{"formula": "a free-standing (010) film of 6 cation layers cut from monoclinic (P21/c) Hf0.5Zr0.5O2", "case": "Hf and Zr in alternate planes, with 2 × (O replaced by NH) on each face per 27 Å² cell", "xc": "one-shot HSE06 on r2SCAN+rVV10 orbitals and geometries", "remark": "this method missed its lab check; sensitive to the arrangement of H; the k-mesh can miss a band edge", "ionisation energy (from the bulk band edge, mean of both faces) [eV]": 6.57}
{"formula": "a free-standing (101) film of 4 cation layers cut from tetragonal (P42/nmc) HfO2", "case": "indexed on a 3.6 × 3.6 × 5.2 Å cell, bare", "xc": "r2SCAN+rVV10", "remark": "not checked against measurements; the k-mesh can miss a band edge", "ionisation energy (mean of both faces) [eV]": 7.17, "electron affinity (mean of both faces) [eV]": 2.38, "computed band gap (counting any surface states) [eV]": 4.8}
{"formula": "unsupported 4-cation-layer ZrO₂ (001) slab cleaved from the tetragonal P42/nmc phase", "case": "indexed on a 3.6 × 3.6 × 5.2 Å cell, bare", "xc": "HSE06 on r2SCAN+rVV10 geometries", "remark": "this method missed its lab check; the k-mesh can miss a band edge", "ionisation energy (from the bulk band edge, mean of both faces) [eV]": 8.73}